DFT results

[r2SCAN on HSE06 geometries] argutite (germania), yttrium dopant on a germanium site, charge 0, spin 1/2, about Cs symmetry, nucleus: Ge with 6 O at 1.83 to 1.96 Å, 1.96 Å from the atom with the most spin (remark: the isotropic part lacks core polarization): isotropic ⁷³Ge hyperfine coupling a = 6.47 MHz, axial ⁷³Ge hyperfine coupling b (A∥ = a + 2b) = 0.16 MHz